Computed values

Formula & Space group & Functional & Result \\
\hline
PdTl$_{2}$Po$_{2}$ & #55 & r2SCAN+rVV10 & solar absorption efficiency of a flat surface 46 %; localized surface plasmon resonance quality factor −ε$_{1}$/ε$_{2}$ at 633 nm 0.00; power reflection coefficient at 633 nm 52 %; T$_{vis}$ (daylight, 10 nm thick film) 30 %; reflectance difference between polarizations at 633 nm 12 points \\
Sr$_{2}$Au$_{2}$O$_{5}$ & #84 & HSE06 & calculated band-gap energy 0.75 eV \\
RuIrBe$_{2}$ & #225 & r²SCAN & heat of formation -0.38 eV atom⁻¹ \\
LiSbS$_{2}$ & #11 & r2SCAN+rVV10 & atomic volume 20.6 Å3/atom \\
Li$_{2}$TaSbO$_{6}$ & #13 & r2SCAN, of the electrons alone, at long wavelengths & refraction index 1.957; birefringence 0.176 \\
Sc$_{2}$B$_{3}$ & #166 & r²SCAN & atomic volume 11.5 Å3/atom \\
BiScN$_{2}$ & #166 & r2SCAN+rVV10 & theoretical density 8.44 g/cm³; ΔE vs. competing phases 506 meV per atom; cohesive energy of the solid 4.72 eV atom⁻¹ \\
SrPt2P4 & I4/mmm & a learned potential, on a structure that the potential relaxed and DFT didn't & volume after relaxation with a machine-learning interatomic potential instead of DFT 19.06 Å3/atom; MLFF formation energy E$_{form}$ of the MLFF-optimised structure without DFT re-optimisation -0.604 eV atom⁻¹; MLP-predicted formation energy with respect to competing phases for a structure relaxed by the MLP only, without DFT 300 meV per atom \\
Mn2In2O7 & Fd-3m & r²SCAN & atomic volume 10.4 Å3/atom \\
tetragonal CsAgCl$_{2}$ & - & PBEsol, quasi-harmonic to first order & orientationally averaged linear TEC α at room temperature (GGA-PBEsol) 42.9 ×10⁻⁶ K⁻¹; thermodynamic Gruneisen parameter γ$_{th}$ from PBEsol at room temperature 1.92; α$_{V}$ B$_{T}$ (300 K, PBEsol) 2.57 MPa/K \\
Sr2GeS4 & P21 & HSE06 & calculated E$_{g}$^dir 3.62 eV \\
NaAcO$_{2}$ & #141 & HSE06 & calculated band-gap energy 3.53 eV \\
LiBH$_{4}$ & #82 & a learned potential, harmonic, on a structure that the potential relaxed and DFT didn't & wavenumber of the lowest-lying q = 0 optical phonon computed with an ML potential (negative for an unstable mode) 93 cm^-1; highest Γ-point phonon frequency without LO-TO splitting (machine-learning potential) 2454 cm^-1; phonon ω$_{min}$ over cell-doubling q (ML potential, < 0 if imaginary) -164 cm^-1; wavenumber of the largest imaginary mode from a machine-learned force field (written as negative, 0 if absent) -164 cm^-1; maximum phonon frequency (machine-learning potential) 2485 cm^-1 \\
AgIn$_{2}$Te$_{3}$I & #1 & r2SCAN+rVV10 & theoretical density 5.67 g/cm³; ΔE vs. competing phases 39 meV per atom; cohesive energy of the solid 2.86 eV atom⁻¹ \\
erniggliite (Tl$_{2}$SnAs$_{2}$S$_{6}$) & - & r²SCAN & conduction-band density of states effective mass 0.40 mₑ; minimum directional electron effective mass 0.38 mₑ; maximum directional electron effective mass 0.48 mₑ; vertical energy gap from the conduction band edge to the next band up 1.34 eV; density of states effective mass of holes m$_{dh}$ 5.41 mₑ; effective hole mass m$_{h}$* along the direction of smallest mass 1.18 mₑ \\
LaAg$_{2}$ & #74 & r²SCAN & theoretical density 8.04 g/cm³; ΔE vs. competing phases -35 meV per atom; cohesive energy of the solid 3.52 eV atom⁻¹; Fermi-level density of states 0.80 per eV per atom \\
Cs$_{2}$PbF$_{4}$ & #41 & r2SCAN, of the electrons alone, at long wavelengths & refraction index 1.583; birefringence 0.028 \\
Cs2HgI4 & P21/m & r²SCAN & theoretical density 4.58 g/cm³; ΔE vs. competing phases -7 meV per atom; cohesive energy of the solid 2.19 eV atom⁻¹ \\
AlNbO$_{3}$ & #187 & r²SCAN & magnetic moment per atom 0.00 Bohr magnetons per atom \\
Y$_{4}$N$_{2}$S$_{3}$ & #164 & r2SCAN+rVV10 & heat of formation -2.03 eV atom⁻¹ \\
KBaHg$_{2}$Sn$_{2}$ & #164 & r²SCAN & theoretical density 6.57 g/cm³; ΔE vs. competing phases 62 meV per atom; cohesive energy of the solid 2.17 eV atom⁻¹; Fermi-level density of states 0.53 per eV per atom \\
K$_{3}$Cd$_{2}$F$_{7}$ & #36 & r²SCAN & magnetic moment per atom 0.00 Bohr magnetons per atom \\
IrPtP & #216 & PBEsol & ω$_{log}$ 9.7 meV; clean-limit London penetration depth 58 nm; clean-limit coherence length 54 nm; Fermi-surface variation of the superconducting energy gap Δ 102 %; product λ⟨ω²⟩ of EPC constant and mean square phonon frequency 286 meV² \\
PTeO$_{4}$F & #46 & r2SCAN+rVV10 & calculated E$_{g}$^dir 4.72 eV \\